DFT results

With DFT-r2SCAN, we obtain for MgCdPb2As4 (magnesium cadmium lead arsenide) (space group I-4) a density of 5.967 g/cm³, a mean distance to the nearest neighbour of 2.651 Å, a lattice constant a of 6.190 Å, a lattice constant c of 12.36 Å and a mean distance from the As site to its 4 nearest neighbours of 2.679 Å.
Calculations on La2Zn3 (space group P-3m1) (on the lattice of Sr2Zn3) with DFT-r2SCAN yield a mean distance to the nearest neighbour of 2.796 Å and a mean distance from the La site to its 7 nearest neighbours of 3.311 Å.
Calculations on Rb2ZnO2 (rubidium zinc oxide) (space group I4/mmm) with SevenNet-0 (machine-learned potential) yield an elastic constant C44 of 9.88 GPa, a Poisson's ratio (Hill average) of 0.265, a longitudinal speed of sound in a polycrystal of 3.152 km/s, a transverse speed of sound in a polycrystal of 1.782 km/s and an elastic Debye temperature of 202.8 K.
With rev-vdW-DF2, we obtain for SrPdAuAg (space group I-4m2) a density of states within about 0.2 eV of the Fermi level of 0.269 states/eV per atom and a mean Fermi velocity of 8.316 10⁵ m/s.
Calculations on intermetallic Ni2AgCuIn2 (space group P3m1) (-3% (11-20) biaxial strain, out-of-plane dimension fixed) with AM05 yield a density of states within about 0.2 eV of the Fermi level of 0.448 states/eV per atom.
With optB88-vdW, we obtain for SnPt2S6 (tin platinum sulfide) (space group C2/m) an electron effective mass of 0.60 electron masses.
With DFT-PBEsol, we obtain for intermetallic ZrTiPdIn (space group P4mm) a lowest optical phonon at the zone centre (negative if imaginary) of 94.07 cm⁻¹, a resistivity from phonons at 300 K (in the basal plane) of 36.81 μΩ cm, a resistivity from phonons at 300 K (along c) of 36.45 μΩ cm, an electron-phonon coupling constant λ of 0.533 and an electrons' mean free path at 300 K of 3.960 nm.
With DFT-PBEsol, we obtain for intermetallic NbRu3 (space group I4/mmm) a formation energy of -0.07 eV per atom.